Calculations on an ordered monolayer of the alcohol C12H26O (R-OH → RO* + H*, R = dodecyl, H* on a surface anion) on pristine α-Al2O3(1-102) (packing density 4.11 molecules/nm², 1 per supercell) with BEEF-vdW on rev-vdW-DF2 geometries (remark: this kind of calculation missed its lab check; such changes were mostly too negative) yield a work function shift ΔΦ on coating (vacuum-level step, excluding band bending) of -0.41 eV.